First-principles data

- amorphous In-Ga-Zn-O (In:Ga:Zn = 3:1:1), In atom (with a share of the trapped electrons; neighbours O at 2.13, 2.19, 2.21 and 2.24 Å; nearest metal In at 2.80 Å; 3.03 Å from the defect) at interstitial H (charge -1; as a hydroxyl; nearest metals Zn at 2.3 Å, In at 2.4 Å, In at 2.5 Å, In at 3.0 Å and In at 3.2 Å): HSE06 ΔSCF on r2SCAN geometries (remark: not checked against measurements; a learned potential made the glass; it may ionize in a larger cell; metals trap two of the electrons, and in HSE06 such forms are almost never as stable as charge +1; without the cell's charged background, about 0.2 eV higher per unit of positive charge) In 3d core-level shift (CLS) from the mean In binding energy in the pristine film -0.11 eV
- SiO2/Si(001) (model 3), Si dangling bond (backed by three Si, a centre of the Pb family) near the interface, 0.9 Å into the Si from interface 1, total charge 0, reaction: Si-H + HCl → Si-Cl + H2: RPBE + transition-state theory with a kT/h prefactor (remark: one path at one site in one model; not checked against measurements) common logarithm of the forward rate coefficient in s⁻¹, with zero-point correction, at 125 °C 3.5, common logarithm of the forward rate coefficient in s⁻¹, with zero-point correction, at 400 °C 7.6, log10(k_reverse [s⁻¹]) at 125 °C, incl. ZPE -6.9, log10(k_reverse [s⁻¹]) at 400 °C, incl. ZPE 1.4
- Se substituted for the threefold-coordinated N of a dangling bond backed by three Ga, near the interface of SiO2 with the polar faces of GaN, 1.0 Å from the SiO2/N-face GaN(000-1) interface (interface 2), on the GaN side: HISS (remark: one site in one model; includes a wider rearrangement of the stack; its depth differs with its charge; the same calculation in HSE06 missed its lab check) ε(+2/0) − E_VBM, GaN 0.58 eV
- one Si atom on isolated single-layer h-BN with a tetravacancy of one N and its three neighbours, functionalized with 6 H atoms, one on each rim atom: transition-state theory on r2SCAN+rVV10 (remark: not checked against measurements; the atom probably desorbs more easily than it passes; assumes that the spin changes freely; rough, by a factor of ten or more; no tunnelling) log10 of the jump frequency in s⁻¹ from the landing site over the through-membrane barrier at 25 °C -9.8, log10 of the prefactor for crossing the barrier through the sheet in s⁻¹, from where it lands, 25 °C 11.8, log10 of the jump frequency in s⁻¹ from the landing site over the through-membrane barrier at 400 °C 2.3, log10 of the prefactor for crossing the barrier through the sheet in s⁻¹, from where it lands, 400 °C 11.9
- Sc-doped polar orthorhombic (Pca2_1) ZrO2 with Sc on 6.25% of cation sites, compensating vacancies on 1.56% and uncompensated vacancies on 3.12% of the O sites, zero stress, single Zr30Sc2O61 SQS, homogeneous polarization switching via the tetragonal phase: DFT (PBEsol) (remark: the same calculation in r2SCAN+rVV10 missed its lab check; probably an upper bound; real films switch at far lower fields) intrinsic Ec from the steepest slope of the path (forward) 7.3 MV/cm, intrinsic coercive field from the maximum slope of the switching path, backward 7.3 MV/cm
- Se vacancy decorated with H near the amorphous HfO2/monolayer WSe2 interface, interface 1, 1.6 Å deep in the monolayer WSe2: TASK (remark: one site in one model; one charge is only metastable; includes a wider rearrangement of the stack; its depth differs with its charge; the same calculation in HSE06 missed its lab check) Et − EV (-2/-3, ML WSe2) 1.79 eV
- cleavage of Ta(CH3)3Cl2* into Ta(CH2)(CH3)2Cl2* + H* on a TaSi2(10-12) slab terminated by Si and pre-covered by 6.5 CH3 per nm², lateral cell area: 1.53 nm²: rev-vdW-DF2 (remark: this method missed its lab check on clean surfaces' barriers; the surface itself rearranges; the layer rearranges into a higher form than its reference, and a lower one may exist; a lower path, on which other bonds change too, may exist) activation energy (Ea) relative to the adsorbed reactant state 1.58 eV, apparent activation energy relative to the gas-phase reactant 1.11 eV
- bare rutile TiO2(110), ordered monolayer of the sulfonic acid C4H10O3S (R-SO3H → RSO3* + H*, R = butyl, H* on a surface anion), 3.49 molecules per nm², 2 per cell: optB88-vdW on rev-vdW-DF2 geometries (remark: this kind of calculation missed its lab check; sensitive to the slab's thickness; such changes were mostly too negative) WF shift vs. uncoated substrate (flat-band vacuum-level step) -0.60 eV